Calculations on the LiCaSb(001) surface (#62) (16.4 Å film) with DFT-LDA yield a VBM depth below vacuum of 2.79 eV.
Calculations on Bi3O4I (#123) with HSE yield a theoretical Eg of 2.15 eV.